Computed values

Q: What does r2SCAN+U give for the (01-15) face of manganese technetium oxide MnTcO3 (R3c) (remark: may be polar)?
A: The γ_surf is 1.51 J m⁻².

Task: estimate the DFT-r2SCAN result for the (0 0 1) face of LaCo intermetallic (I41/amd).
Answer: γ_surf 0.48 J m⁻²

Q: What does DFT-r2SCAN give for the (0001) face of aluminum tungsten nitride Al2W3N6 (P6322) (remark: may be polar)?
A: The γ_surf is 2.43 J m⁻².

Q: What does r2SCAN+rVV10 give for the (2 1 1) face of potassium praseodymium chloride K2PrCl5 (Pnma)?
A: The γ_surf is 0.36 J m⁻².

Task: estimate the DFT-r2SCAN result for the (1 1 0) face of K4PbO3(O2) (P-1).
Answer: γ_surf 0.36 J m⁻²

Q: What does DFT-PBEsol give for Zr8CoPd6Au2Pb8 (0 0 1) (P-42m)?
A: The γ_surf is 1.35 J m⁻².

Task: estimate the DFT-r2SCAN result for the (0 4 1) face of titanium tungsten cobalt boride TiW2CoB3 (Cmcm) (spin-unpolarized).
Answer: γ_surf 3.64 J m⁻²

Q: What does DFT-r2SCAN give for orthorhombic magnesium tin nitride (1 0 0)?
A: The γ_surf is 1.78 J m⁻².

Task: estimate the DFT-r2SCAN result for the (2 1 2) face of CoGa3 intermetallic (P42/mnm) (spin-unpolarized).
Answer: γ_surf 1.19 J m⁻²

Task: estimate the r2SCAN+rVV10 result for the (11-23) face of potassium titanium telluride KTiTe2 (R-3m).
Answer: γ_surf 0.41 J m⁻²

Task: estimate the DFT-r2SCAN result for the (10-13) face of tungsten rhenium carbide WRe2C2 (P63/mmc).
Answer: γ_surf 3.83 J m⁻²

Q: What does r2SCAN+rVV10 give for the (11-20) surface of Pb2Sb2Te3 (R-3m) (remark: perhaps lowered by a distortion)?
A: The γ_surf is 0.29 J m⁻².

Task: estimate the DFT-r2SCAN result for gallium sesquioxide (2 1 0) (Im-3m) (remark: may be polar).
Answer: γ_surf 1.01 J m⁻²

Q: What does DFT-r2SCAN give for the (0 0 1) face of barium nickel nitride BaNi2N2 (I4/mcm)?
A: The γ_surf is 0.75 J m⁻².

Task: estimate the DFT-r2SCAN result for the (001) surface of Mn2FeGa (Imm2).
Answer: γ_surf 1.79 J m⁻²

Q: What does DFT-r2SCAN give for the (1 1 1) face of Co3Rh intermetallic (Fm-3m) (remark: perhaps lowered by a distortion)?
A: The γ_surf is 2.61 J m⁻².